Simulation summary

- gaseous TiH4⁺, doublet, rearranged, cation of: titanium tetrahydride: ωB97X-D3(BJ) shortest d(Ti–H) 1.905 Å